Simulation summary

the reaction cyclo[CH2CH2CH2CH2CH2]* → cyclo[CH2CH2CH2CH2CH]* + H* on W(110) by r2SCAN+rVV10//rev-vdW-DF2 (remark: not checked against measurements) => reaction energy at infinite separation of the adsorbed species -1.07 eV